First-principles data

beta-Ga2O3 in C2/m, nitrogen–tin complex (N_O–Sn_Ga), in its lowest form at each charge by DFT (r2SCAN) (remark: not checked against measurements) -> charge-state +1 relaxation volume, Fermi level pinned to the valence band edge 8.3 Å^3, defect relaxation volume in charge state +1 at EF = E_CBM 15.5 Å^3
monoclinic ZrO2 in P2_1/c, carbon–scandium complex (C_O–Sc_Zr), in its lowest form at each charge by DFT (r2SCAN) (remark: not checked against measurements) -> charge-state +1 relaxation volume, Fermi level pinned to the valence band edge 3.6 Å^3, defect relaxation volume in charge state +1 at EF = E_CBM 3.7 Å^3
zincite (ZnO), lithium–lithium complex (Li_Zn–Li_Zn), in its lowest form at each charge by DFT (r2SCAN) (remark: not checked against measurements) -> defect relaxation volume for q = 0 1.9 Å^3, strain derivative of the formation energy in charge state 0 under tensile biaxial strain in the (001) plane -9 meV/%, minimum ∂E_form/∂ε over orientations, uniaxial tension along [100] with lateral relaxation, charge state 0 -30 meV/%, maximum ∂E_form/∂ε over orientations, uniaxial tension along [100] with lateral relaxation, charge state 0 41 meV/%
monoclinic HfO2, silicon–tantalum complex (Si_Hf–Ta_Hf), in its lowest form at each charge by hybrid DFT (HSE06) (remark: not checked against measurements) -> defect relaxation volume for q = 0 -0.9 Å^3
rock-salt MgO, substitutional rhodium impurity at the magnesium site (Rh_Mg), in its lowest form at each charge by DFT (r2SCAN) (remark: not checked against measurements) -> charge-state +1 relaxation volume, Fermi level pinned to the valence band edge 1.2 Å^3, defect relaxation volume in charge state +1 at EF = E_CBM 11.0 Å^3, slope of defect formation energy vs. (001) biaxial tensile strain, charge state +1, Fermi level at VBM -17 meV/%, dE_f/dε (uniaxial stress ∥ [110], tensile ε > 0, q = +1, EF = E_VBM) -8 meV/%
corundum (Al2O3), fluorine–yttrium complex (F_O–Y_Al), in its lowest form at each charge by DFT (r2SCAN) (remark: not checked against measurements) -> charge-state +1 relaxation volume, Fermi level pinned to the valence band edge 14.3 Å^3, defect relaxation volume in charge state +1 at EF = E_CBM 22.2 Å^3, slope of defect formation energy vs. (001) biaxial tensile strain, charge state +1, Fermi level at VBM -381 meV/%, strain sensitivity of the defect formation energy under [100] uniaxial tensile stress, signed minimum over orientations (q = +1, Fermi level at VBM) -150 meV/%, strain coefficient of the formation energy (tension positive) for uniaxial loading along [100] with free lateral relaxation, most positive over orientations, charge +1, Fermi level at EV -118 meV/%
zinc-blende GaP in F-43m, Cd on Ga's site next to N on P's site, in its lowest form at each charge by DFT (r2SCAN) (remark: not checked against measurements) -> charge-state -1 relaxation volume, Fermi level pinned to the valence band edge -12.4 Å^3, defect relaxation volume in charge state -1 at EF = E_CBM -9.3 Å^3, slope of defect formation energy vs. (001) biaxial tensile strain, charge state -1, Fermi level at VBM 78 meV/%, strain sensitivity of the defect formation energy under [110] uniaxial tensile stress, signed minimum over orientations (q = -1, Fermi level at VBM) 29 meV/%, strain coefficient of the formation energy (tension positive) for uniaxial loading along [110] with free lateral relaxation, most positive over orientations, charge -1, Fermi level at EV 48 meV/%
zinc-blende GaAs, gallium–hydrogen complex (Ga_As–H_i), in its lowest form at each charge by DFT (r2SCAN) -> defect relaxation volume for q = 0 11.4 Å^3, lower bound over defect orientations of the formation energy change per unit tensile biaxial strain in the (001) plane, defect charge 0 -65 meV/%, largest (most positive or least negative) strain derivative of the formation energy among defect orientations, (001) biaxial tension, q = 0 -56 meV/%, minimum ∂E_form/∂ε over orientations, uniaxial tension along [110] with lateral relaxation, charge state 0 -53 meV/%, maximum ∂E_form/∂ε over orientations, uniaxial tension along [110] with lateral relaxation, charge state 0 -3 meV/%